Compound & Space group & System & Method & Remark & Result \\
\hline
the reaction SiH2N(C(CH3)(NCH3))(CH3)* → Me-amd* + SiH2* on Ni/Si-terminated NiSi(111) & - & Me-amd: N,N'-dimethylacetamidinate & RPBE//rev-vdW-DF2 & not checked against measurements & reaction energy E$_{rxn}$, non-interacting separate adsorbates -0.54 eV \\
gas-phase ion-pair formation e⁻ + BH2(SiMe3) → BH2⁻ + SiMe3⁺ + e⁻ & - & - & B2GP-PLYP-D3(BJ)//ωB97X-D3(BJ) & not checked against measurements; a ground state's spin is unsure & reaction threshold energy from thermochemistry at 0 K 9.64 eV \\
free-standing (011) slab of polar orthorhombic (Pca21) ZrO$_2$ with 8 cation layers & - & c as the polar axis, 1×2 slab, 1 O²⁻ removed from the negative side and placed on the positive side in each 76 Å² cell & one-shot HSE06 on r2SCAN+rVV10 orbitals and geometries & this method missed its lab check; the k-mesh can miss a band edge & IE from the bulk valence band edge (P⁺ face) 7.03 eV; E$_{vac}$ − E$_{VBM}$(bulk) at the negative polar surface 7.26 eV \\
Co–O bond cleavage in adsorbed CoO on Co(0001), leaving Co* and O* & - & - & RPBE//rev-vdW-DF2 & this method puts whole depositions too far uphill & reaction energy E$_{rxn}$, non-interacting separate adsorbates -0.27 eV \\
wz-GaN & - & (0001) film, equibiaxial strain +1%, lowest known unconstrained path from this search for polarization switching in 48 f.u. & DFT-LDA & not checked against measurements & ferroelectric switching barrier 121.6 meV per formula unit \\
free-standing puckered SnS ML with Ge at one Sn site & - & - & rev-vdW-DF2 & not checked against measurements & formation energy when neutral (from diamond-structure Ge and α-Sn) 0.40 eV \\
aqueous [Ru(H$_2$PO$_4$)$_2$(H$_2$O)$_4$]⁺ ion & - & octahedral, doublet, ligand bound by 2 phosphoryl O, protonated at phosphoryl O ×4; ligand, in any protonation state: phosphate & B3LYP-D4/C-PCM with no outer waters & - & largest harmonic wavenumber 3786 1/cm \\
a free-standing (010) film of 6 cation layers cut from polar orthorhombic (Pca21) Hf0.5Zr0.5O2 & - & polar axis c, Hf and Zr in alternate planes, at -1.5% biaxial strain, bare & HSE06 on r2SCAN+rVV10 geometries & not checked against measurements & surface energy γ (mean of both faces, relative to the equally strained crystal) 1.90 J m⁻²; energy above the unstrained bulk P21/c phase 595.6 meV per cation; excess energy of the equally strained parent bulk over the zero-strain bulk monoclinic polymorph (P21/c) 86.9 meV per cation; absolute vacuum-level difference between the two surfaces 0.00 eV \\
surface reaction cyclo[CH$_2$CHCHCHCH$_2$CHCHCH]* → cyclo[CH$_2$CHCHCHCHCHCHCH]* + H* on a θ-CuAl$_2$(001) surface terminated by Al & - & - & harmonic transition-state theory on optB88-vdW//rev-vdW-DF2 & the same calculation in rev-vdW-DF2 missed its lab check on barriers & 200 °C forward rate constant, log10(k/s⁻¹) 3.0; 300 °C forward rate constant, log10(k/s⁻¹) 4.8; 400 °C forward rate constant, log10(k/s⁻¹) 6.2; log10(k$_{rev}$/s⁻¹) at 300 °C, per site at unit coverages 6.1 \\
Cu-substituted Rh(100) (one host atom replaced in the top layer) & - & - & BEEF-vdW on rescaled rev-vdW-DF2 geometries & the same calculation in rev-vdW-DF2 missed its lab check on pure metals & ΔE$_{sub}$ (Cu from Cu(s), Rh to Rh(s)) -0.16 eV; segregation energy ΔE$_{seg}$ referenced to a like site 3.7 Å beneath the surface (negative values favour this site) -0.52 eV \\
hydroxylated m-HfO$_2$($\bar{1}$11) with terminal and bridging OH coverages of 2.3 and 2.3 nm⁻² & - & C atom (bonded to 2 H, C and Ru) of intact adsorbed (2,4-dimethylpentadienyl)(ethylcyclopentadienyl)ruthenium, at a coverage of 0.76/nm² & r2SCAN ΔSCF on r2SCAN+rVV10 geometries & not checked against measurements & core-level C 1s binding-energy shift (relative to C bonded to 2 H, C and Ru in gaseous Ru(EtCp)(dmpd)) -0.13 eV; initial-state part of the C 1s shift (relative to C bonded to 2 H, C and Ru in gaseous Ru(EtCp)(dmpd)) 0.80 eV; final-state (screening) part of the C 1s shift (relative to C bonded to 2 H, C and Ru in gaseous Ru(EtCp)(dmpd)) -0.93 eV \\
w-AlN:(Hf,C) with Hf substituting 4.17% of cations and C substituting 4.17% of anions & - & zero stress, single Al$_{46}$Hf$_2$C$_2$N$_{46}$ SQS, lowest-energy unconstrained switching path found, 48 f.u. reversed & DFT-LDA & not checked against measurements & ferroelectric switching barrier 82.8 meV per formula unit \\
Y$_4$Co$_3$Ga$_{16}$ & P4/mmm & r2SCAN-relaxed structure & r2SCAN + Boltzmann transport with a constant relaxation time & this method missed its lab check on Hall coefficients for a constant mean free path; so anisotropic that a polycrystal's value can lie far from the mean & low-field Hall coefficient R$_0$ for H ∥ a at T = 295 K -14.1 ×10⁻¹⁰ m³/C; R$_H$ (ordinary, B → 0, B ∥ c, T = 295 K, negative if electron-like) 2.41 ×10⁻¹⁰ m³/C; directionally averaged low-field Hall coefficient R$_0$ at T = 295 K -8.59 ×10⁻¹⁰ m³/C \\
diamond cubic silicon & Fd$\bar{3}$m & Mn at an interstitial site (Mn$_{i}$), charge +1, spin 2, about C3v symmetry, nucleus: Mn with 10 Si at 2.40 to 2.78 Å, part of the defect and with the most spin & DD-PBE0 on HSE06 geometries & - & ∫(ρ↑ − ρ↓) dV over the atom's Voronoi cell 3.430 electrons \\
second intermediate in the aqueous cleavage of the Si-O bond of Si(OH)2F-OSi(OH)3 (a cluster model of SiO2) by water (helped by H2SO4) & - & 3 further explicit waters, etchant at 1 mol/L, its parts already together, associative path; at this point: adduct & B3LYP-D4/C-PCM & - & Si–O_LG distance (LG: leaving group) 1.764 angstrom \\
dissociation of adsorbed CH$_3$CHCHC into adsorbed CH$_3$CCHC and H on Ru(10$\bar{1}$5) & - & - & rev-vdW-DF2 & - & C-H bond length in the transition state (breaking bond) 1.58 angstrom; ν$_{imag}$ of the transition state (magnitude, slab frozen) 828 1/cm; Q$_{ads}$^TS (Bader, net) -0.76 e; zero-point energy contribution to the forward activation barrier -0.12 eV \\
zirconium tin carbide MAX phase & - & r2SCAN-relaxed structure & r2SCAN meta-GGA & - & Sharvin conductance per unit area through the (0001) plane 0.349 ×10¹⁵ S/m²; Sharvin conductance per unit area through the (10$\bar{1}$0) plane 0.550 ×10¹⁵ S/m²; Sharvin conductance per unit area through the (11$\bar{2}$0) plane 0.555 ×10¹⁵ S/m²; Sharvin conductance per unit area through the (10$\bar{1}$1) plane 0.551 ×10¹⁵ S/m² \\
molybdenum phosphide & P$\bar{6}$m2 & free-standing 3.02 nm thick (0001) film, thickness 19 atomic layers, two Mo-terminated surfaces, T = 300 K, I ∥ [1$\bar{1}$00] & RPBE on rescaled r2SCAN geometries & not checked against measurements & width-normalized ballistic conductance 23.6 G₀/nm; ballistic conductance normalised to cross-sectional area 0.602 ×10¹⁵ S/m²; conductance per unit cross section relative to bulk in the ballistic limit 1.01; σ/σ$_{bulk}$ in the constant relaxation time approximation with τ = τ$_{bulk}$ 0.701 \\
tetragonal P42/nmc ZrO$_2$ with Pb substituting 6.25% of the cation sites and charge-compensating vacancies on 3.12% of the O sites & - & zero external stress, random alloy modelled by one Zr$_{30}$Pb$_2$O$_{62}$ SQS & HSE06 hybrid DFT & not checked against measurements; the tetragonal cell is distorted, and is tetragonal only on average & average high-frequency dielectric constant ε$_∞$ 4.80 \\
perovskite SrTiO3 & - & (001) film clamped to the lattice of BaSnO3, space group Ima2 & r2SCAN+rVV10 & not checked against measurements & mean Sr–X distance (X = bonded atom) 2.749 angstrom; d$_{min}$ of Sr bonds 2.600 angstrom; effective co-ordination number of strontium 10.2; max. Sr displacement from ideal site 0.26 angstrom; mean Ti–X distance (X = bonded atom) 1.894 angstrom; d$_{min}$ of Ti bonds 1.837 angstrom \\
F in-diffusion at Si-terminated Mo$_3$Si(110) & - & 1.5 F/nm², most stable site at depth ≤ 2.15 Å → most stable site at 2.15–4.3 Å depth & BEEF-vdW + harmonic transition-state theory on rescaled rev-vdW-DF2 geometries and vibrations & not checked against measurements & decadic logarithm of the 200 °C rate coefficient in s⁻¹ 6.5; decadic logarithm of the 300 °C rate coefficient in s⁻¹ 7.6; decadic logarithm of the 400 °C rate coefficient in s⁻¹ 8.3 \\
the reaction SiClI* → SiI* + Cl* on Si-terminated NbSi2(10-12) & - & - & harmonic transition-state theory on RPBE//rev-vdW-DF2 & a pose with a barely broken bond is lower & log10(k$_{rev}$/s⁻¹) at 300 °C, per site at unit coverages 2.7 \\
cobalt disilicide & Fm$\bar{3}$m & free-standing 3.07 nm thick (111) film, 30 atomic layers thick, Si surface and Co subsurface layers on each side, 0.77 Å apart before relaxation & r2SCAN meta-GGA & - & geometry-optimised interlayer separation (layers 1 and 2 from the top) 0.653 angstrom; geometry-optimised interlayer separation (layers 2 and 3 from the top) 0.770 angstrom; geometry-optimised interlayer separation (layers 3 and 4 from the top) 1.519 angstrom \\
Ca$_2$MgPd$_2$ & Immm & - & TASK & not checked against measurements & Sharvin conductance per unit area through the (111) plane 0.559 ×10¹⁵ S/m²; average Sharvin conductance per unit area over all plane orientations 0.529 ×10¹⁵ S/m² \\